DFT results

DFT (r2SCAN) run on orthorhombic SrFe₂AsN [Cmcm] finished: N 2p PDOS per atom integrated over occupied states = 4.5, nitrogen 2p band centre (filled states only, Fermi level at zero) = -3.67 eV
DFT (r2SCAN) run on orthorhombic ScCrMn [I2₁2₁2₁] finished: Cr NQCC (absolute value) = 6.24 MHz, highest-frequency Cr NQR line = 3.51 MHz, principal EFG component Vzz at the Mn site = -3.20 ×10²¹ V/m², ηQ(Mn) = 0.27, Mn NQCC (absolute value) = 25.5 MHz, highest-frequency Mn NQR line = 7.55 MHz
DFT (r2SCAN) run on V2ReRu [P4/mmm], 99Ru Mössbauer spectrum finished: Ru isomer shift relative to Ru metal = 0.05 mm/s, quadrupole coupling eQV_zz at the Ru site = -0.13 mm/s, principal EFG component Vzz at the Ru site = -1.61 ×10²¹ V/m², ηQ(Ru) = 0.00
DFT (r2SCAN) run on hexagonal ErZnIn [P6₃/mmc] finished: Er 5d PDOS per atom integrated over occupied states = 2.3, erbium 5d band centre (filled states only, Fermi level at zero) = -2.07 eV, Zn 3d PDOS per atom integrated over occupied states = 9.9, zinc 3d band centre (filled states only, Fermi level at zero) = -7.47 eV, In 5s PDOS per atom integrated over occupied states = 1.2, indium 5s band centre (filled states only, Fermi level at zero) = -6.12 eV
r2SCAN+U run on trigonal NaCaFeF₆ [P321] finished: average volume per atom = 14 Å^3/atom
r2SCAN+rVV10 run on monoclinic RbPbCuS₂ [P2/c] finished: average volume per atom = 29 Å^3/atom
DFT (r2SCAN) run on hexagonal EuHgSn [P6₃mc] finished: principal EFG component Vzz at the Eu site = 1.13 ×10²¹ V/m², ηQ(Eu) = 0.00, Eu NQCC (absolute value) = 24.7 MHz, highest-frequency Eu NQR line = 7.42 MHz, principal EFG component Vzz at the Sn site = 1.06 ×10²¹ V/m², ηQ(Sn) = 0.00
DFT (r2SCAN) run on Mg3Ga3Sn [P63/m] finished: Ga NQCC (absolute value) = 7.29 MHz, highest-frequency Ga NQR line = 4.02 MHz, principal EFG component Vzz at the Sn site = -8.78 ×10²¹ V/m², ηQ(Sn) = 0.00
r2SCAN+rVV10 run on monoclinic Pd₂VSe₆ [C2/m] finished: ΔHf = -0.5 eV per atom
r2SCAN+rVV10 run on tetragonal NpP₂S₆ [P4₂/m] finished: average net Bader charge per Np atom = 2.07 e, average net Bader charge per P atom = 1.38 e, average net Bader charge per S atom = -0.80 e
DFT (r2SCAN) run on cubic Sr₂RhZrO₆ [Fm3̄m] finished: average net Bader charge per Sr atom = 1.64 e, average net Bader charge per Rh atom = 1.68 e, average net Bader charge per Zr atom = 2.59 e, average net Bader charge per O atom = -1.26 e
DFT (r2SCAN) run on tetragonal Ni₂RhZn₄ [I4/mmm] finished: spectral width of the hyperbolic regime = 0.00 eV, absorptive part ε2 of the interband dielectric function averaged from 800 to 2500 nm = 32